compound & symmetry & system & functional & remark & isotropic hyperfine coupling constant of ¹⁷⁷Hf [MHz] & b(¹⁷⁷Hf) in A∥ = a + 2b [MHz] \\
\hline
o-HfO$_{2}$ & Pca2$_{1}$, No. 29 & vacancy on the Hf sublattice, charge -3, spin 1/2, about C1 symmetry, nucleus: Hf with 7 O at 2.00 to 2.27 Å, 2.12 Å from the atom with the most spin & PBEsol on HSE06 geometries & this charge is never the stable one; the electron may be partly the host's own; the isotropic part lacks core polarization & -19.0 & -0.62 \\